Simulation summary

With LAK on r²SCAN geometries, we obtain for an In atom (with a share of the trapped electrons; neighbours O at 2.14, 2.17, 2.19 and 2.32 Å; nearest metal Ga at 2.75 Å; 1.62 Å from the defect) at an O vacancy (charge 0; the missing O was bonded to 2 In and 1 Ga; nearest metals Ga at 1.5 Å, In at 1.6 Å, In at 2.3 Å, In at 3.2 Å and In at 3.5 Å) in amorphous oxide with a metal composition of In:Ga:Zn = 10:1:1 (remark: such values missed their lab check, which had only other elements; a learned potential made the glass) a quadrupole coupling constant C_Q of ¹¹⁵In of -328 MHz and an asymmetry parameter of the nuclear quadrupole interaction of 0.59.